PBEsol on r2SCAN geometries gives substitutional silver on an tantalum site in a-Ta50Si20N30 (arithmetic mean over sites) (remark: not checked against measurements; a learned potential made the glass) a substitutional energy with respect to bulk silver and bulk tantalum of 2.29 eV.

r2SCAN+rVV10 on rescaled rev-vdW-DF2 geometries predicts that N-doped Pt(111) (one substitutional dopant, site 4.6 Å below the surface) (N shifts off the site during geometry optimization) (remark: the same calculation in rev-vdW-DF2 missed its lab check on pure metals) has an E_subst for N replacing Pt, with μ(N) = E(NH3, gas) − (3/2)E(H2, gas) and μ(Pt) = E(solid Pt) per atom of 3.34 eV.

r2SCAN+rVV10 on rescaled rev-vdW-DF2 geometries gives Br in place of one Co atom 0.2 Å below the Al/Co-terminated CoAl(110) surface (Br relaxes off the site) (remark: the same calculation in rev-vdW-DF2 missed its lab check on pure metals; the slab may have a lower magnetic state) an energy to replace cobalt with bromine, using ferromagnetic solid cobalt and gas-phase HBr minus ½ H2 as reservoirs of -1.45 eV and a ΔE_seg (this site minus the equivalent site at 4.1 Å depth) of -7.72 eV.

r2SCAN+rVV10 on rescaled rev-vdW-DF2 geometries predicts that Ge in place of one Ir atom 4.4 Å below the Ir(111) surface (remark: the same calculation in rev-vdW-DF2 missed its lab check on pure metals) has a substitutional formation energy E_form (Ge supplied by solid germanium, Ir removed to solid iridium) of 0.53 eV.

r2SCAN+rVV10 on rescaled rev-vdW-DF2 geometries gives Ru_W in WSi2(112) (tetragonal, Si-terminated, site depth 5.1 Å) (remark: the same calculation in rev-vdW-DF2 missed its lab check on pure metals) a substitutional formation energy E_form (Ru supplied by solid ruthenium, W removed to solid tungsten) of -0.40 eV.

r2SCAN meta-GGA gives substitutional silver on an tantalum site in a-Ta36Si14N50 (arithmetic mean over sites) (remark: not checked against measurements; a learned potential made the glass; only 1 site gave a value) a substitutional energy with respect to bulk silver and bulk tantalum of 2.58 eV.

r2SCAN+rVV10 on rescaled rev-vdW-DF2 geometries predicts that the N_Ni defect at a site 4.0 Å under the (111) surface of ferromagnetically ordered Ni (N shifts off the site during geometry optimization) (remark: the same calculation in rev-vdW-DF2 missed its lab check on pure metals) has a substitution energy ΔE_sub (N source: NH3 gas minus 3/2 H2, Ni sink: bulk ferromagnetic Ni) of 3.03 eV.

BEEF-vdW on rescaled rev-vdW-DF2 geometries predicts that Sb in place of one Cu atom 3.5 Å below the Al-terminated θ-CuAl2(001) surface (remark: the same calculation in rev-vdW-DF2 missed its lab check on pure metals) has an E_subst for Sb replacing Cu, with μ(Sb) = E(SbH3, gas) − (3/2)E(H2, gas) and μ(Cu) = E(solid Cu) per atom of 0.91 eV.

RPBE on rescaled rev-vdW-DF2 geometries predicts that a single Ga-for-Al substitution 2.2 Å under the mixed Al–Rh termination of RhAl(110) (remark: the same calculation in rev-vdW-DF2 missed its lab check on pure metals) has an E_subst for Ga replacing Al, with μ(Ga) = E(GaH3, gas) − (3/2)E(H2, gas) and μ(Al) = E(solid Al) per atom of -0.33 eV and a ΔE_seg (this site minus the equivalent site at 4.3 Å depth) of -0.02 eV.

BEEF-vdW on rescaled rev-vdW-DF2 geometries predicts that Ru in place of one Si atom 4.1 Å below the Si-terminated NbSi2(10-12) surface (remark: the same calculation in rev-vdW-DF2 missed its lab check on pure metals) has a substitutional formation energy E_form (Ru supplied by solid ruthenium, Si removed to solid silicon) of 1.83 eV.

rev-vdW-DF2 predicts that the Al-terminated RuAl(100) surface with one Al atom at 2.8 Å depth replaced by Cl (remark: this method missed its lab check on pure metals) has a Cl_Al defect formation energy with chemical potentials fixed by gas-phase HCl minus ½ H2 for Cl and the elemental solid for Al of 4.44 eV and a ΔE_seg (this site minus the equivalent site at 5.8 Å depth) of -0.29 eV.

BEEF-vdW on rescaled rev-vdW-DF2 geometries gives one Hf atom in Ta(110) (substitutional site, top surface layer) (remark: the same calculation in rev-vdW-DF2 missed its lab check on pure metals) a substitutional formation energy E_form (Hf supplied by solid hafnium, Ta removed to solid tantalum) of -0.23 eV and a ΔE_seg (this site minus the equivalent site at 4.6 Å depth) of -0.63 eV.

r2SCAN meta-GGA predicts that Ru on Cu's site in amorphous Cu50Ta50 (mean over sites) (remark: not checked against measurements; a learned potential made the glass; only 2 sites gave a value) has a substitutional energy with respect to bulk ruthenium and bulk copper of -0.73 eV.

rev-vdW-DF2 predicts that one In atom filling a single Ti vacancy 1.0 Å beneath the Si-terminated (111) facet of TiSi2 (C54) (unit cell with a < b < c, In leaves the site during geometry optimization) (remark: this method missed its lab check on pure metals; the clean surface is partly reconstructed) has an E_subst for In replacing Ti, with μ(In) = E(InH3, gas) − (3/2)E(H2, gas) and μ(Ti) = E(solid Ti) per atom of -0.01 eV and a ΔE_seg (this site minus the equivalent site at 4.7 Å depth) of -2.12 eV.

RPBE on rescaled rev-vdW-DF2 geometries predicts that one Ti atom in W(110) (substitutional site, top surface layer) (remark: the same calculation in rev-vdW-DF2 missed its lab check on pure metals) has a substitutional formation energy E_form (Ti supplied by solid titanium, W removed to solid tungsten) of -0.93 eV and a ΔE_seg (this site minus the equivalent site at 4.4 Å depth) of -0.14 eV.

RPBE on rescaled rev-vdW-DF2 geometries predicts that Sn in place of one Si atom in the top plane of the Si-terminated PtSi(011) surface (axes b < a < c) (remark: the same calculation in rev-vdW-DF2 missed its lab check on pure metals) has a Sn-for-Si substitution energy vs. α-Sn(s) and Si(s) of -0.53 eV and a ΔE_seg (this site minus the equivalent site at 5.1 Å depth) of -1.52 eV.

RPBE on rescaled rev-vdW-DF2 geometries predicts that Al-terminated γ-TiAl(110) with one Ti atom replaced by B at a depth of 4.2 Å (planes indexed using the cell with four atoms) (remark: the same calculation in rev-vdW-DF2 missed its lab check on pure metals) has an E_subst for B replacing Ti, with μ(B) = E(BH3, gas) − (3/2)E(H2, gas) and μ(Ti) = E(solid Ti) per atom of 0.94 eV.

BEEF-vdW on rescaled rev-vdW-DF2 geometries gives W in place of one Si atom in the top plane of the Si-terminated MnP-type RhSi(011) surface (lattice parameters b < a < c) (remark: the same calculation in rev-vdW-DF2 missed its lab check on pure metals; magnetic, but relaxed without spin) a substitutional formation energy E_form (W supplied by solid tungsten, Si removed to solid silicon) of 3.68 eV.

rev-vdW-DF2 predicts that the Si-terminated CoSi2(111) surface with one Si atom at 4.5 Å depth replaced by F (F shifts off the site during geometry optimization) (remark: this method missed its lab check on pure metals; the thin clean slab is slightly more stable with its upper planes slid) has a F_Si defect formation energy with chemical potentials fixed by gas-phase HF minus ½ H2 for F and the elemental solid for Si of 2.66 eV and a ΔE_seg (this site minus the equivalent site at 6.1 Å depth) of -0.09 eV.

RPBE on rescaled rev-vdW-DF2 geometries predicts that one silicon atom incorporated on the iridium sublattice of IrAl at 0.3 Å below the Al/Ir-terminated (110) face (remark: the same calculation in rev-vdW-DF2 missed its lab check on pure metals) has a substitutional formation energy E_form (Si supplied by solid silicon, Ir removed to solid iridium) of 0.91 eV and a ΔE_seg (this site minus the equivalent site at 4.4 Å depth) of -2.00 eV.

r2SCAN+rVV10 on rescaled rev-vdW-DF2 geometries predicts that Sn-doped Nb(110) (one substitutional dopant, site 2.2 Å below the surface) (remark: the same calculation in rev-vdW-DF2 missed its lab check on pure metals) has a Sn-for-Nb substitution energy vs. α-Sn(s) and Nb(s) of -0.45 eV and a ΔE_seg (this site minus the equivalent site at 4.6 Å depth) of 0.49 eV.

rev-vdW-DF2 predicts that Ni-doped Cu(100) (one substitutional dopant, site 5.4 Å below the surface) (remark: this method missed its lab check on pure metals) has a Ni-for-Cu replacement energy (reference states: ferromagnetic solid for Ni, elemental solid for Cu) of -0.03 eV.

RPBE on rescaled rev-vdW-DF2 geometries predicts that one Mo atom in Rh(110) (substitutional site, top surface layer) (remark: the same calculation in rev-vdW-DF2 missed its lab check on pure metals) has a substitutional formation energy E_form (Mo supplied by solid molybdenum, Rh removed to solid rhodium) of -0.45 eV and a ΔE_seg (this site minus the equivalent site at 5.2 Å depth) of 0.53 eV.

BEEF-vdW on rescaled rev-vdW-DF2 geometries gives Si in place of one Ni atom 5.0 Å below the Ni/Si-terminated NiSi(010) surface (axes b < a < c) (remark: the same calculation in rev-vdW-DF2 missed its lab check on pure metals) a Si_Ni defect formation energy (μ_Si from solid Si, μ_Ni from ferromagnetic bulk Ni) of 2.48 eV.

rev-vdW-DF2 predicts that the Al/Sc-terminated (111) face of Al3Sc with one sulfur atom substituted at a top-layer aluminum site (remark: this method missed its lab check on pure metals; metastable, as the impurity lies lower away from the site) has a formation energy of substitutional S on the Al site relative to H2S(g) − H2(g) and Al(s) of -1.22 eV and a ΔE_seg (this site minus the equivalent site at 4.9 Å depth) of -1.18 eV.

BEEF-vdW on rescaled rev-vdW-DF2 geometries predicts that Ru in place of one Si atom 0.6 Å below the Si-terminated hexagonal MoSi2(10-11) surface (remark: the same calculation in rev-vdW-DF2 missed its lab check on pure metals) has a substitutional formation energy E_form (Ru supplied by solid ruthenium, Si removed to solid silicon) of 1.25 eV and a ΔE_seg (this site minus the equivalent site at 4.5 Å depth) of -0.86 eV.

rev-vdW-DF2 gives Ga in place of one Si atom 1.5 Å below the Si-terminated IrSi(011) surface (axes b < a < c) (remark: this method missed its lab check on pure metals) an E_subst for Ga replacing Si, with μ(Ga) = E(GaH3, gas) − (3/2)E(H2, gas) and μ(Si) = E(solid Si) per atom of -0.59 eV and a ΔE_seg (this site minus the equivalent site at 4.5 Å depth) of 0.02 eV.

r2SCAN+rVV10 on rescaled rev-vdW-DF2 geometries gives F in place of one Mo atom 1.4 Å below the Mo(100) surface (F relaxes off the site) (remark: the same calculation in rev-vdW-DF2 missed its lab check on pure metals; metastable, as a structure with a displaced host atom lies over 1 eV lower) a F_Mo defect formation energy with chemical potentials fixed by gas-phase HF minus ½ H2 for F and the elemental solid for Mo of 3.39 eV and a ΔE_seg (this site minus the equivalent site at 4.6 Å depth) of -0.75 eV.

BEEF-vdW on rescaled rev-vdW-DF2 geometries gives the Sb_Si defect in the topmost plane of the Si-terminated (021) surface of ZrSi2 (axes c < a < b) (remark: the same calculation in rev-vdW-DF2 missed its lab check on pure metals) an E_subst for Sb replacing Si, with μ(Sb) = E(SbH3, gas) − (3/2)E(H2, gas) and μ(Si) = E(solid Si) per atom of -2.13 eV and a ΔE_seg (this site minus the equivalent site at 5.6 Å depth) of -2.19 eV.

r2SCAN+rVV10 on rescaled rev-vdW-DF2 geometries gives Cu in place of one Al atom 5.3 Å below the Al-terminated Al3Ta(110) surface (remark: the same calculation in rev-vdW-DF2 missed its lab check on pure metals) a substitutional formation energy E_form (Cu supplied by solid copper, Al removed to solid aluminum) of 0.63 eV.

r2SCAN+rVV10 on rescaled rev-vdW-DF2 geometries gives Cu in place of one Ni atom in the top plane of the Ni-terminated δ-Ni2Si(100) surface (axes b < a < c) (remark: the same calculation in rev-vdW-DF2 missed its lab check on pure metals; the clean slab may be magnetic) a Cu_Ni defect formation energy (μ_Cu from solid Cu, μ_Ni from ferromagnetic bulk Ni) of 0.10 eV.

PBEsol on r2SCAN geometries predicts that substitutional molybdenum on an tungsten site in a-W64B20N16 (arithmetic mean over sites) (remark: not checked against measurements; a learned potential made the glass) has a substitutional energy with respect to bulk molybdenum and bulk tungsten of -0.22 eV.